Compound & Symmetry & System & Theory & Remark & Result \\
\hline
tetragonal TaFe₂B₂ & I4/mmm & (112) slab & r2SCAN & on (112), next to Fe and Ta & energy of H2's fragments side by side in r2SCAN -1.83 eV \\
monoclinic Co₃Ni₇ & C2/m & (112̄) slab & r2SCAN & on (11−2), next to Co and Ni & energy of H2's fragments side by side in r2SCAN -1.15 eV \\
orthorhombic NbWB₂ & Amm2 & (111) slab & r2SCAN & on the WB side of (111), next to B, Nb and W & energy of H2's fragments side by side in r2SCAN -0.51 eV \\
Ruddlesden-Popper Sr₃Fe₂O₆ & - & (001) slab & r2SCAN & on (001), next to O & energy of H2's fragments side by side in r2SCAN -0.24 eV \\
TaPd & P4/nmm & (110) surface & r2SCAN & on (110), nearest to Ta & energy of H2's fragments side by side in r2SCAN -2.07 eV \\
monoclinic Zr₂AlGe & P2₁/m & (101̄) slab & r2SCAN & on (10−1), next to Al and Zr & energy of H2's fragments side by side in r2SCAN -0.64 eV \\
orthorhombic YNiSi₃ & Cmmm & (010) slab & r2SCAN & on (010), next to Si & energy of H2's fragments side by side in r2SCAN -1.53 eV \\
hexagonal Sc₃GaN₂ & P6₃/mmc & (101̄0) slab & r2SCAN & on (10−10), next to Ga and Sc & energy of H2's fragments side by side in r2SCAN -0.65 eV \\
SrPdAl6 & P4/mmm & (001) surface & r2SCAN & on (001), next to Al & energy of H2's fragments side by side in r2SCAN -1.31 eV \\
cubic Ti₆PtAu & Pm3̄ & (100) slab & r2SCAN & on the Ti2Au side of (100), next to Au and Ti & energy of H2's fragments side by side in r2SCAN -1.80 eV \\
η-Mo₃Mn₃C & - & (111) slab & r2SCAN & on the Mo side of (111), next to Mn and Mo & energy of H2's fragments side by side in r2SCAN -1.32 eV \\
tetragonal Ti₂ReB₂ & P4/mbm & (201) slab & r2SCAN & on (201), next to Re and Ti & energy of H2's fragments side by side in r2SCAN -2.65 eV \\
orthorhombic YNiSi & Pnma & (101) slab & r2SCAN & on (101), next to Ni and Y & energy of H2's fragments side by side in r2SCAN -1.13 eV \\
Ba6IrO2 & C2/c & (100) surface & r2SCAN & on (100), next to Ba and Ir & energy of H2's fragments side by side in r2SCAN -1.17 eV \\
orthorhombic Mn₁₁Sn₈ & Pnma & (100) slab & r2SCAN & on the Mn side of (100), next to Mn & energy of H2's fragments side by side in r2SCAN -0.92 eV \\
orthorhombic Mn₂ZnN & Cmcm & (001) slab & r2SCAN & on (001), next to Mn and Zn & energy of H2's fragments side by side in r2SCAN -0.62 eV \\
tetragonal AgAl₃As₂Te₂ & P4̄m2 & (001) slab & r2SCAN & on (001), nearest to Ag and Te & energy of H2's fragments side by side in r2SCAN 1.58 eV \\
hexagonal SrGaGe & P6₃/mmc & (101̄4) slab & r2SCAN & on (10−14), next to Ga, Ge and Sr & energy of H2's fragments side by side in r2SCAN -0.32 eV \\
cubic PrEuRuH₆ & F4̄3m & (111) slab & r2SCAN & on the PrH3 side of (111), next to Eu and Pr & energy of H2's fragments side by side in r2SCAN 0.41 eV \\
La6In2O & Fm-3m & (110) surface & r2SCAN & on (110), next to La & energy of H2's fragments side by side in r2SCAN -1.72 eV \\
orthorhombic Ti₂Ge₃ & Cmce & (101) slab & r2SCAN & on (101), next to Ge and Ti & energy of H2's fragments side by side in r2SCAN 0.19 eV \\
calcium ferrite-type NaV₂O₄ & - & (010) slab & r2SCAN & on (010), next to O and V & energy of H2's fragments side by side in r2SCAN 0.02 eV \\
cubic IrHgIn₃ & Pm3̄m & (100) slab & r2SCAN & on the IrIn2 side of (100), next to Ir & energy of H2's fragments side by side in r2SCAN -0.97 eV \\
tetragonal Ta₃W₂ & I4/mmm & (110) slab & r2SCAN & on (110), next to Ta and W & energy of H2's fragments side by side in r2SCAN -2.10 eV \\
orthorhombic LaPtSn₂ & Immm & (105) slab & r2SCAN & on (105), next to La and Sn & energy of H2's fragments side by side in r2SCAN -0.10 eV \\
orthorhombic La₃CuO & Cmcm & (010) slab & r2SCAN & on (010), next to La & energy of H2's fragments side by side in r2SCAN -1.66 eV \\
orthorhombic WMn₂B₄ & Immm & (001) slab & r2SCAN & on (001), next to Mn & energy of H2's fragments side by side in r2SCAN 0.19 eV \\
Sr5YO6 & C2/m & (131) surface & r2SCAN & on (131), next to O and Sr & energy of H2's fragments side by side in r2SCAN 0.48 eV; transition-state energy for splitting H2 in r2SCAN 0.51 eV \\
hexagonal Zr₇Co₃ & P6₃mc & (101̄0) slab & r2SCAN & on (10−10), nearest to Co and Zr & energy of H2's fragments side by side in r2SCAN -1.70 eV \\
tetragonal Pd₂CuH₂ & I4/mmm & (103) slab & r2SCAN & on the second side of (103), nearest to Cu & energy of H2's fragments side by side in r2SCAN -0.62 eV \\
tetragonal Cr₃MnAl₂ & P4mm & (001) slab & r2SCAN & on the Cr side of (001), next to Cr and Mn & energy of H2's fragments side by side in r2SCAN -0.68 eV \\
rhombohedral La₂PS & R3̄m & (101̄4) slab & r2SCAN & on (10−14), next to La & energy of H2's fragments side by side in r2SCAN 0.77 eV \\